Calculated properties

r²SCAN predicts that triclinic Ra2Os7O18 (space group P-1, No. 2) has a density of states at the Fermi level of 0.31 per eV per atom. r²SCAN gives monoclinic Cu8GaAl2 (space group C2/m, No. 12) a density of states at the Fermi level of 0.27 per eV per atom. r²SCAN gives trigonal Ti4Ge2CN (space group P-3m1, No. 164) a density of states at the Fermi level of 0.40 per eV per atom. r²SCAN predicts that hexagonal Zr10Ga3Sb3 (space group P-62m, No. 189) has a density of states at the Fermi level of 0.47 per eV per atom. r²SCAN gives ZrTi2Ni3PdAs4 (space group Pm) a density of states at the Fermi level of 0.17 per eV per atom. r²SCAN gives tetragonal HfTi5In4 (space group P4/mmm, No. 123) a density of states at the Fermi level of 0.46 per eV per atom. r²SCAN gives tetragonal La2NiAu3Al4 (space group P-4m2, No. 115) a density of states at the Fermi level of 0.57 per eV per atom. r²SCAN predicts that tetragonal Sr2IrInC (space group P4/mmm, No. 123) has a density of states at the Fermi level of 0.40 per eV per atom.